DFT (r2SCAN) gives Cr2FeAl in Pmmm (remark: doubtful: it relaxed to a cell whose proportions differ from the given one's by over 8%) a calculated band gap of 0.0 eV.